{"formula": "freestanding HfO2 membrane with (101) faces and 6 cation layers, derived from the tetragonal P42/nmc polymorph", "case": "planes indexed in a 3.6 × 3.6 × 5.2 Å lattice, bare surfaces, 1 barium replacing hafnium and 1 oxygen vacancy per 45 Å² cell, dopants in the middle of the film", "xc": "one-shot HSE06 on r2SCAN+rVV10 orbitals and geometries", "remark": "not checked against measurements; includes the doped film's leaving its phase", "dopant solution energy per Ba atom, rock-salt BaO consumed and monoclinic HfO2 released [eV per Ba]": -0.408}